DFT results

Within r2SCAN meta-GGA, the Mg16Sn8Ge8BiP31 (02-3) surface [P1, triclinic] is found to have a specific surface energy of 0.81 J/m2. The (102) face of YWB4 (yttrium tungsten boride) [Immm, orthorhombic] was studied in r2SCAN meta-GGA, where its specific surface energy equals 1.78 J/m2. Within r2SCAN meta-GGA, the clinopyroxene CaZnGe2O6 (22-1) surface [C2/c, monoclinic] is found to have a specific surface energy of 0.98 J/m2. Within r2SCAN meta-GGA, the (110) surface of BaZn3Sn [I4mm] is found to have a specific surface energy of 0.61 J/m2. The (01-13) surface of Zr3Co [P-3m1] was studied in r2SCAN meta-GGA, where its specific surface energy equals 1.49 J/m2. The (110) face of Al2S3 (aluminum sulfide) [Cc, monoclinic] was studied in r2SCAN meta-GGA (remark: may be polar), where its specific surface energy equals 0.55 J/m2. Within r2SCAN meta-GGA, the (010) face of Mg3NiGa3 intermetallic [C2/m, monoclinic] (no spin) (remark: perhaps lowered by a distortion) is found to have a specific surface energy of 1.01 J/m2. Within r2SCAN meta-GGA, the (103) surface of LiGeBO4 [I-4] (remark: may be polar) is found to have a specific surface energy of 1.66 J/m2.